Calculations on the splitting of the germanium model compound GeH2F-GeH3 at the Ge-Ge bond by the OH⁻ anion in water (with 3 extra explicit water molecules and 1 M etchant, via an associative route) with PBE0-D3(BJ)/SMD//B3LYP-D4 (remark: this method missed its lab check; ωB97M-V's barriers for Ge and SiGe are far above those from measured etch rates) yield a ΔG‡ at 25 °C (maximum rise in G from the reactants or any prior minimum) of 75.5 kJ/mol and a log10 of the Eyring rate constant per bond (s⁻¹) at 25 °C and 1 M etchant of -0.4.

Calculations on the reaction Mo(N(CH3)2)(NH)* + H* → Mo(NH)* + HN(CH3)2* on Mo/N-terminated β-Mo2N(001) with harmonic transition-state theory on optB88-vdW//rev-vdW-DF2 (remark: the same calculation in rev-vdW-DF2 missed its lab check on barriers; the program warned about an electronic state; the saddle is only one stage's, and another may be higher; a much lower path may exist; DFT didn't follow the whole path) yield a log10(k_rev/s⁻¹) at 300 °C, per site at unit coverages of 6.1.

Calculations on V_O in a-In-Ga-O (In:Ga = 1:1) (180-atom supercell, sample 6) with DD-PBE0 + transition-state theory with r²SCAN prefactors (remark: a learned potential made the glass; not checked against measurements) yield an E_a(D) of the defect (q = +2, 100–400 °C) of 1.50 eV and an Arrhenius pre-exponential of the diffusivity as log10(D_0 in cm²/s), q = +2, T = 100–400 °C of -0.1.

Calculations on Mo(CO)6 adsorbed on a full inhibitor layer of butyltrihydroxysilane (bound by Si(nBu)(OH)3 → SiC4H11O3* + ½ H2; 5.4 per nm²) on bare (110) face of tungsten (1.48 nm² supercell) with rev-vdW-DF2//r²SCAN+rVV10 (remark: not checked against measurements) yield an energy of molecular adsorption, with negative values meaning bound of -0.35 eV.

With a collision-limit estimate on r²SCAN-D4//PBE0-D3(BJ), we obtain for the gas-phase reaction HfEt(NMe2)3 → Hf(NMe2)3 + Et (remark: not checked against measurements) a log10 of the upper-bound first-order rate constant (s⁻¹) in the high-pressure limit at 200 °C of -11.5, a log10 of the upper-bound first-order rate constant (s⁻¹) in the high-pressure limit at 300 °C of -6.1 and a log10 of the upper-bound first-order rate constant (s⁻¹) in the high-pressure limit at 400 °C of -2.3.

With r²SCAN on RPBE geometries, we obtain for S at an Co lattice site, (0001)⟨11-20⟩ edge dislocation, in Co (cobalt) (P63/mmc) (b = 1/3⟨11-20⟩, line direction ⟨1-100⟩, slip plane (0001), one defect per 8.7 Å of dislocation line) (remark: this method missed its lab check in other metals; this method wrongly puts fcc cobalt below hcp) a defect–dislocation binding energy, positive for attraction of 0.06 eV.

Calculations on a complex of the Si vacancy and interstitial F (V_Si–F_i) in 4H-silicon carbide (4H polytype, charge 0, spin 3/2, on the hexagonal site of Si, about Cs symmetry, nucleus: Si with 4 C at 1.83 to 1.90 Å, 1.83 Å from the atom with the most spin, mean of 4 alike) with PBEsol on HSE06 geometries (remark: a state with opposed spins is lower; not HSE06's ground state; the isotropic part lacks core polarization) yield a ²⁹Si isotropic hyperfine coupling constant of 9.06 MHz and a ²⁹Si anisotropic hyperfine parameter b (with A∥ = a + 2b) of 0.01 MHz.

With TASK on r²SCAN geometries, we obtain for the P6₃mc phase of ZnO with 2.08% of its zinc atoms replaced by gallium (8.8×10²⁰ cm⁻³) (neutral dopants on a regular lattice, r2SCAN cell of the dopant-free crystal, SOC off) (remark: not checked against measurements) a folding-corrected band slope dE/dk at the Fermi surface relative to the undoped band's of 1, a retained spectral weight (unfolded band, Fermi surface) of 99 %, a contribution of gallium orbitals to the band on the Fermi surface (FS) of 1.9 % and a Fermi-surface band character from the original atom on the dopant site, before substitution of 1.0 %.